- monoclinic ordered W₀.₅Mo₀.₅O₂ (space group No. 8), P = 4 GPa: DFT-LDA direction-averaged hole mass mh (harmonic mean) 0.407 m₀
- tetragonal HfMgO₃ (space group No. 99): PBE+U (remark: doubtful) direction-averaged hole mass mh (harmonic mean) 1.724 m₀
- tetragonal Br₃Cl₃Cs₂Ge₂ (space group No. 115): DFT (PBE) CBM effective mass 0.17 m₀
- Ba2BiTaO6 (space group P4/mmm): PW91 electronic DOS in a window of about ±0.2 eV centered on the Fermi energy 0.093 states/eV per atom
- cubic BaSnO3 (space group Pm-3m): DFT (PBE) density ρ 6.870 g/cm3, average nearest-neighbor distance ⟨dNN⟩ 2.268 Å, length of lattice vector a 4.189 Å, average distance from the Sn site to its 6 nearest neighbors 2.094 Å [lab value: density = 7.232 g/cm³ (perovskite type, X-ray cell volume), a = 4.115 Å (cubic perovskite)]
- delta1-MoN, +0.8% biaxial strain parallel to (0001): DFT-LDA lowest ω_opt(Γ) (< 0 if imaginary) 516.1 cm-1
- cubic LaFeO3 (space group Pm-3m): HSEsol magnetization M 1.0 μB/atom [lab value: LaFeO3 (orthorhombic perovskite, Pnma): saturation moment per atom = 0.0088 μB (single crystal, in a saturating field, weak ferromagnetic moment of canted antiferromagnet, bulk)]
- cubic CsI₆PtRb (space group No. 216): AM05 CBM effective mass 0.38 m₀
- tetragonal AlIn₂N₅Sc₂ (space group No. 107): SCAN theoretical band gap Eg 0.6 eV
- rhombohedral ordered InAs₀.₅Sb₀.₅ (space group No. 166): PET-OMat-S (machine-learned potential) cell volume per atom 26 Å^3/atom
- rhombohedral NiRu (space group No. 166): DFT-LDA electronic DOS in a window of about ±0.2 eV centered on the Fermi energy 1.446 states/eV per atom, mean carrier speed at the Fermi energy 3.187 10⁵ m/s
- Ga5AlP3As3 (space group Pm), +1.2% biaxial strain in the (010) plane: GFN1-xTB (tight binding) cell volume per atom 23 Å^3/atom
- orthorhombic N₂NbTi (space group No. 25): DFT (PBEsol) lowest ω_opt(Γ) (< 0 if imaginary) 222.7 cm-1
- La2FeAlO6 (space group R-3), -1.6% biaxial strain in the (0001) plane: DFT (PBE) largest local magnetic moment (spin contribution) 3.954 μ_B
- orthorhombic FeO₄Ti (space group No. 21), -1.5% [110] uniaxial strain: DFT (PBEsol) cell volume per atom 11 Å^3/atom
- trigonal AlAs₃Ga₂ (space group No. 156), ordered, space group P3m1, 33% unlike pairs: DFT (PBE) density ρ 4.574 g/cm3, average nearest-neighbor distance ⟨dNN⟩ 2.483 Å, length of lattice vector a 4.049 Å, c 20.00 Å
- rhombohedral C₂TaZr (space group No. 166), +1.2% [0001] uniaxial strain: rev-vdW-DF2 electronic DOS in a window of about ±0.2 eV centered on the Fermi energy 0.282 states/eV per atom, mean carrier speed at the Fermi energy 7.345 10⁵ m/s, E_strained − E_unstrained 2.352 meV/atom, σ_uniaxial (tensile > 0) 5.272 GPa
- gahnite (Al₂O₄Zn), -2.4% (001) biaxial strain, out-of-plane dimension fixed: DFT (PBE) average in-plane stress (tensile positive) -11.22 GPa
- orthorhombic O₃SnSr (space group No. 63): DFT (r2SCAN) energy per atom referenced to the Pm3̄m structure 33.74 meV/atom
- LaYGeI2, sheet, +0.75% biaxial strain in its plane: DFT (r2SCAN) (remark: doubtful) CBM depth below vacuum 4.4 eV
- cubic AgBr₄Cu₃ (space group No. 215), +2% (001) biaxial strain, out-of-plane dimension fixed: GFN1-xTB (tight binding) theoretical band gap Eg 2.1 eV
- Si5Ge7 (space group Cm), at 2 GPa: PET-OMAD-S (machine-learned potential) cell volume per atom 21 Å^3/atom
- tetragonal Al₂O₆SrTi (space group No. 123): WC (remark: doubtful: it includes the strain energy of another functional's geometry) E_f -2.9 eV/atom
- tetragonal Co₄HoP₄Sm (space group No. 123): DFT (PBE) E_f -1.0 eV/atom